FrClF4 (space group C2/c)
functional: r2SCAN meta-GGA
conduction-band effective mass: 8.30 m_0

BaMnO2Br (space group Cmcm)
functional: r2SCAN+U
conduction-band effective mass: 2.60 m_0

C₁₃H₁₀F₂N₂O₃ (space group P1̄)
functional: r2SCAN+rVV10
conduction-band effective mass: 5.40 m_0

Mn2NbV3O12 (space group P1)
functional: r2SCAN+U
conduction-band effective mass: 6.40 m_0

Hg2SbF5 (space group P1)
functional: r2SCAN+rVV10
conduction-band effective mass: 1.40 m_0

CsRb2AgS2 (space group Pnnm)
functional: r2SCAN+rVV10
conduction-band effective mass: 0.50 m_0

TcTl₂Br₂Cl₄ (space group I4/mmm)
functional: r2SCAN+rVV10
conduction-band effective mass: 2.70 m_0

C₁₈H₃₀N₄O₈S₂ (space group P1̄)
functional: r2SCAN+rVV10
conduction-band effective mass: 3.00 m_0

Pu₃ZnK₄O₁₂ (space group Im3̄m)
functional: r2SCAN meta-GGA
conduction-band effective mass: 4.00 m_0

CuClF (space group Pmmn)
functional: r2SCAN+rVV10
conduction-band effective mass: 18.00 m_0

ScAuBaTe₃ (space group P2₁/m)
functional: r2SCAN+rVV10
conduction-band effective mass: 0.47 m_0

AlLaLi₂H₈ (space group P1̄)
functional: r2SCAN meta-GGA
conduction-band effective mass: 0.56 m_0